Calculated properties

pristine AlN(10-10), B atom (in BF2; bonded to 2 F, and to N of the surface) of reacted BF3 (split into BF2 (on Al and N) and F (on Al)), coverage = 1.08/nm2 | r2SCAN ΔSCF on r2SCAN+rVV10 geometries (remark: its lab check passed, but had no case like this; other products may be lower; less sure, as electrons probably drifted into a level that the hole pulls down) | core-level B 1s binding energy (from the vacuum level of the adsorbate-free surface, calibrated to one measured line) 199.16 eV
dissociation of adsorbed CH3CO into adsorbed CH2CO and H on Pt(111) | rev-vdW-DF2 (remark: this method missed its lab check) | activation barrier from the adsorbed reactant 0.98 eV
cubic Mo (space group Im-3m), Mg randomly substituted for Mo, N_defects/N_sites = 3.0/100 | r2SCAN on PBEsol geometries | density of states at the Fermi level 0.51 states/(eV atom)
cubic W (space group Pm-3n), B interstitial (B(i)), minimum-energy position, CN = 7 (B–W), via dissociation of B2H6 into dissolved B and free H2 | r2SCAN+rVV10 on rescaled r2SCAN geometries (remark: the same calculation in r2SCAN missed its lab check on heats of solution) | solution energy (without zero-point energy) 1.95 eV | solution energy (with zero-point energy from r2SCAN) 1.63 eV
monoclinic ZrO2, Al-Ta pair (AlZr–TaZr), lowest formation energy configuration for each q | DD-r2SCAN (remark: not checked against measurements) | relaxation volume (charge 0) -8.7 Å³ | slope of the formation energy with tensile biaxial strain in the (001) plane (charge 0) 280 meV/% | slope of the formation energy with tensile strain under uniaxial stress along [100] (charge 0) 54 meV/%
inward transport of phosphorus atoms at the (111)-oriented palladium surface, 1.7 P atoms/nm², from the lowest-energy site within 2.15 Å below the surface to the lowest-energy site at a depth of 2.15–4.3 Å | BEEF-vdW + harmonic transition-state theory on rescaled rev-vdW-DF2 geometries and vibrations (remark: not checked against measurements) | log10 of the rate constant in s⁻¹ (200 °C) -17.1 | log10 of the rate constant in s⁻¹ (300 °C) -11.9 | log10 of the rate constant in s⁻¹ (400 °C) -8.2
the aqueous cleavage of the Si-O bond of Si(OH)3-OPO(OH)2 (a cluster model of phosphosilicate glass) by HF with HCl, 3 further explicit waters, etchant at 1 mol/L, its parts already together, associative path | ωB97M-V/SMD//B3LYP-D4 (remark: this method missed its lab check; the change with temperature is unreliable) | Gibbs energy barrier at 80 °C (largest rise from the reactants or any minimum reached first) 41.1 kJ/mol | log10 of the Eyring rate per bond in s⁻¹ (80 °C, 1 mol/L of preassociated etchant) 6.8
OH-terminated α-cristobalite SiO2(101) with 4.9 single Si-OH groups per nm², band of the antisymmetric Hf-O stretch of OH bonded to Hf (one mode per cell) at the reacting site before the step Hf-O-H* + Zr(NMe2)4 → Hf-O-Zr(NMe2)3* + HNMe2 (earlier: HfCl4 binds at O-H and loses Cl as HCl, then H2O replaces the grafted group's Cl with OH, releasing HCl (three times)), 1.6 nm² supercell | r2SCAN+rVV10 (remark: such values missed their lab check in r2SCAN+rVV10; less sure, as it couples to atoms that were held) | harmonic wavenumber 552 cm-1 | harmonic wavenumber with D in place of H 535 cm-1
amorphous In-Zn oxide (In:Zn = 5:1), In atom (bonded to 5 O at 2.05 to 2.19 Å), defect-free, quenched sample 7 | LAK on r2SCAN geometries (remark: such values missed their lab check, which had only other elements; a learned potential made the glass; the sign means little, as η is near 1) | quadrupole coupling C_Q of ¹¹⁵In 162 MHz
elementary step SiF3N(CH3)2* → SiF2N(CH3)2* + F* at the Co/Si-terminated (110) surface of CoSi2 | r2SCAN+rVV10//rev-vdW-DF2 (remark: the same calculation in rev-vdW-DF2 missed its lab check; the saddle is mainly another motion than the bond's breaking) | activation barrier from the adsorbed reactant 0.57 eV | energy of the transition state relative to the gas-phase reactant -0.17 eV
diamond-cubic Ge (space group Fd-3m), S-O pair (S(Ge)–O(i)), at the measured lattice, charge +1, spin 1/2, about C1 symmetry, nucleus: O with 2 Ge at 1.76 to 1.80 Å, part of the defect, 3.68 Å from the atom with the most spin | DD-PBE0 on HSE06 geometries | isotropic ¹⁷O hyperfine coupling a -2.26 MHz | axial ¹⁷O hyperfine coupling b (A∥ = a + 2b) -0.57 MHz | quadrupole coupling eQVzz/h of ¹⁷O -6.72 MHz | net spin on the atom (in its Voronoi cell) 0.006 electrons
amorphous indium gallium zinc oxide with an atomic ratio of In:Ga:Zn = 3:1:1, O atom (bonded to 2 In, 1 Ga and 1 Zn; 2.96 Å from the defect) at an O vacancy with one H 3.9 Å away (charge -1; as H on metal; the missing O was bonded to 2 In and 1 Zn; the metals nearest to the vacant site are Ga at 1.1 Å, Zn at 1.8 Å, Zn at 2.0 Å, In at 3.3 Å and Zn at 3.4 Å) | LAK on r2SCAN geometries (remark: such values missed their lab check; a learned potential made the glass; it may ionize in a larger cell; metals trap two of the electrons, and in HSE06 such forms are almost never as stable as charge +1) | quadrupole coupling C_Q of ¹⁷O -3.01 MHz
vapor-phase exchange reaction [Co(acac)2] + BCl3 → [Co(acac)Cl] + BCl2OC(CH3)(CHC(CH3)(O)), acac: acetylacetonate | PW6B95-D3(BJ)//ωB97X-D3(BJ) (remark: not checked against measurements) | reaction enthalpy at 298 K -57.3 kJ/mol
Pca2_1 Hf0.5Zr0.5O2(001) ferroelectric capacitor with RuAl(110) top and bottom electrodes in short circuit, 8 cation monolayers, ordered alloy, CsCl-type RuAl adapted to the film's in-plane lattice, sharp single-domain model, polarization taken relative to cubic fluorite, top interface with 1/2 additional F per outermost cation, polarization pointing from the bottom interface toward the top | PBEsol with a finer k-mesh on r2SCAN+rVV10 geometries (remark: not checked against measurements; includes any change in the interface's reconstruction) | energy change from the stoichiometric interface (relative to F2 at 0 K, uncorrected) -3.94 eV per F added
amorphous In-Ga mixed oxide with a molar In-to-Ga ratio of 1:2, Ga atom (bonded to 5 O; to 4 O without the defect; 2.63 Å from the defect) at an O vacancy (charge +2; the missing O was bonded to 3 Ga; nearest metals Ga at 1.9 Å, Ga at 2.2 Å, Ga at 2.6 Å, In at 2.8 Å and Ga at 3.1 Å) | LAK on r2SCAN geometries (remark: such values missed their lab check; a learned potential made the glass; includes a lasting rearrangement of the glass; the sign means little, as η is near 1) | quadrupole coupling C_Q of ⁷¹Ga 16.1 MHz
the product complex of the gas-phase protolysis Co(EtCp)2 + N2H4 → Co(NH2NH)(EtCp) + EtCpH, doublet; EtCpH: 1-ethylcyclopentadiene | ωB97X-D3(BJ) | H-C distance (bond that the reaction forms) 1.11 Å | H-C Mayer bond order (bond that the reaction forms) 0.90
the intermediate in the aqueous cleavage of the Si-H bond of SiF3-H by water (helped by H3PO4), 3 further explicit waters, etchant at 1 mol/L, associative path; at this point: adduct | ωB97M-V/SMD//B3LYP-D4 | Si-H Wiberg bond order (bond to the leaving group) 0.83 | intrinsic atomic orbital charge on the central Si 1.75 e | intrinsic atomic orbital charge on the leaving H -0.23 e | Si-O Wiberg bond order (new bond) 0.67
zinc-blende AlAs, vacancy-H pair (Va(As)–H(i)), charge +2, C3v symmetry, local vibrational mode: the highest of 3, mainly a stretch of Al-H | r2SCAN | share of the mode's kinetic energy (on the defect's H) 0.97 | share of the mode's kinetic energy (on an Al 1.66 Å from the defect's H) 0.03 | angle of the motion from a ⟨111⟩ direction (for the defect's H) 0 degrees
substitutional As on a threefold-coordinated C site with three Si neighbors near the 4H-SiC/SiO2 interface (polar faces), 0.9 Å inside 4H-SiC from interface 2, SiO2/4H-SiC on the (000-1) C face | HSE06 (remark: one site in one model; shallow levels aren't counted) | stable charge with the Fermi level at the VBM of 4H-SiC 1 e | stable charge with the Fermi level at the CBM of 4H-SiC 0.00 e
bare (111)-oriented Ir, band of the antisymmetric deformation of CH3 bonded to C (mixed with the bend of CH bonded to two C and Ru; 2 modes per cell) at the reacting site after the step Ru(EtCp)2 → C14H17Ru* + H* (Ru(EtCp)2 dissociates at a C-H bond of an ethyl's CH3), 1.0 nm² supercell | r2SCAN+rVV10 (remark: such values missed their lab check in r2SCAN+rVV10; the product may have lower forms) | harmonic wavenumber (intensity-weighted mean) 1474 cm-1 | harmonic wavenumber with D in place of H 1060 cm-1
SiBr3Cl* → SiBr3* + Cl* on Si-terminated HfSi(210) (b < c < a) | r2SCAN+rVV10//rev-vdW-DF2 (remark: the same calculation in rev-vdW-DF2 missed its lab check; the path may rise further; only an estimate, as no saddle converged; further bonds break past the saddle) | activation barrier from the adsorbed reactant 0.01 eV | energy of the transition state relative to the gas-phase reactant -0.86 eV
N diffusion along the Σ3 (112)[1-10] symmetric tilt grain boundary in fcc Cu | r2SCAN (remark: this method missed its lab check) | segregation energy from its most stable site in bulk Cu (negative if bound) -0.39 eV
interstitial oxygen near the interface between amorphous HfO2 and the underlying amorphous In2O3, 1.1 Å into the amorphous In2O3 from interface 2, bonded to 2 In + 1 O at charge +2, bonded to 1 Hf + 3 In at charge -2, Fermi level at the VBM of amorphous In2O3, against O2 molecules | HISS (remark: one site in one model; includes a wider rearrangement of the stack; not converged with the cell's size; not checked against measurements) | formation energy (charge -2) 5.04 eV
aqueous reaction H3PO4 + Al(OH)2(NHAlF(OH)(H2O))(H2O) → P(O)(OH)2(OAlF(OH)(H2O)) + Al(OH)2(NH2)(H2O), non-ionized species at 1 mol·L⁻¹ in pure water, solvent not modeled explicitly | DLPNO-CCSD(T)/CBS//B3LYP-D4 plus ωB97M-V/SMD solvation (remark: checked against only a few measurements) | Gibbs energy of reaction at 25 °C -74.2 kJ/mol
amorphous indium gallium zinc oxide with an atomic ratio of In:Ga:Zn = 2:1:2, O atom (bonded to 1 In, 1 Ga and 2 Zn; 3.09 Å from the defect) at an O vacancy holding one H (charge -1; as H on metal; the missing O was bonded to 2 In and 1 Ga; nearest metals Ga at 1.6 Å, In at 1.6 Å, In at 2.8 Å, Ga at 3.2 Å and Zn at 3.5 Å) | HSE06 on r2SCAN geometries (remark: such values missed their lab check; a learned potential made the glass; it may ionize in a larger cell; metals trap two of the electrons, and in HSE06 such forms are almost never as stable as charge +1; the sign means little, as η is near 1) | quadrupole coupling C_Q of ¹⁷O -1.75 MHz
tetragonal (P42/nmc) HfO2 with Li on 6.25% of the cation sites and compensating vacancies on 4.69% of the O sites, stress-free, one quasi-random Hf30Li2O61 cell | r2SCAN+rVV10 (remark: not checked against measurements; the tetragonal cell is distorted, and is tetragonal only on average) | mean optical permittivity 4.57
reaction Ti(CH3)Cl3* → Ti(CH2)Cl3* + H* on Al-terminated γ-TiAl(110) precovered with 8.8 H per nm², 1.37 nm² surface supercell | harmonic transition-state theory on rev-vdW-DF2 (remark: this method missed its lab check on clean surfaces' barriers; may be too fast, as any rise to the separated fragments isn't counted) | log10 of the forward rate constant in s⁻¹ (200 °C) 0.9 | log10 of the forward rate constant in s⁻¹ (300 °C) 3.0 | log10 of the forward rate constant in s⁻¹ (400 °C) 4.5 | log10 of the reaction probability per collision from the gas (300 °C, if the layer doesn't block it) 0.0
wurtzite ZnO alloyed with Cd at 8.33% of the cation sites, (0001) film, -3% epitaxial strain, one Zn44Cd4O48 SQS supercell, single-domain state | r2SCAN+rVV10 (remark: not checked against measurements) | elastic constant C11 203 GPa | elastic constant C12 137 GPa | elastic constant C13 131 GPa | elastic constant C33 275 GPa | elastic constant C44 27 GPa
InN (space group P63mc) with 1.39% Te occupancy of the N sites (4.5×10²⁰ Te atoms per cm³), non-SOC calculation, ordered array of neutral impurities, host at its undoped r2SCAN lattice constants | TASK on r2SCAN geometries (remark: the same calculation in HSE06 missed its lab check) | calculated change in the band gap on doping (between the host-like band edges) -0.011 eV
Al8SbAs7 (space group F-43m), Ir on Al's site, an ordered alloy, on the 16e site with 3 As + 1 Sb neighbours at a mean 2.49 Å | HSE06 | zero phonon line (electron capture at charge +1) 1.05 eV | relaxation energy (electron capture at charge +1) 0.21 eV | mean phonon energy (electron capture at charge +1) 26 meV | lower bound on the Huang Rhys factor (electron capture at charge +1) 8.3 | classical barrier to nonradiative capture (electron capture at charge +1) 0.81 eV | emission peak if radiative (electron capture at charge +1) 0.83 eV
bare Nb(110), ordered monolayer of the amine C12H27N (R-NH2 → RNH2*, R = dodecyl), 4.34 molecules per nm², 1 per cell | optB88-vdW on rev-vdW-DF2 geometries (remark: not checked against measurements; noisy by about 0.05 eV) | work function of the uncoated surface 4.71 eV
wurtzite GaN with Zn on 8.33% of the cation sites and Ti on 8.33% of the cation sites, (0001) film at -2% biaxial strain, one quasi-random Ga40Zn4Ti4N48 cell, lowest unconstrained path found for polarization reversal in 48 formula units | r2SCAN (remark: not checked against measurements) | switching barrier 109.3 meV per formula unit